Compound	Symmetry	Functional	Remark	m_e* [m₀]
Cl8InTa	P2, #3	PBE+D3(BJ)	doubtful	2.18